Formula & System & Method & Remark & Core-level Zr 3d5/2 binding-energy shift (relative to the substrate's own line) [eV] \\
\hline
monoclinic ZrO$_2$($\bar{1}$11) hydroxylated to 4.5 bridged OH groups/nm² & surface Zr atom (bonded to 6 O, and to O of the adsorbate; 1.7 Å below the adsorbate-free surface's top heavy atom) beside intact adsorbed BuOH, coverage = 0.75/nm2 & PBEsol ΔSCF on r2SCAN+rVV10 geometries & its lab check passed, but had no case like this; a bond of the surface opens; less sure for a transition metal in a compound & 0.04 \\